Computed values

We ran r2SCAN meta-GGA on Mg2NaRbF6 (space group I4mm) and found that its V/N is 12.7 Å^3/atom.
We ran AMSET in r2SCAN with spin-orbit coupling on VCu2LiO4 (space group P-42m) (temperature: 900, carriers: electrons, doping: 19) and found that its S (AMSET, ne = 10¹⁹ cm⁻³, T = 900 K) is -627 μV/K.
When AlReSi (space group Fmm2) is calculated with r2SCAN meta-GGA, the D_calc is 9.94 g/cm³, the energy relative to competing phases is 36 meV per atom and the cohesive energy is 5.70 eV/atom.
When PbCsClF2 (space group P3m1) is calculated with DFT (PBEsol), the calculated direct band gap is 4.49 eV.